DFT results

We ran r2SCAN on KHgSbSe3 in P213 and found that its magnetization M is 0.0 μB/atom. When Ca7Mg5Te4O24 in P2 is calculated with r2SCAN, of the electrons alone, at long wavelengths, the RI is 1.852 and the birefringence Δn is 0.002.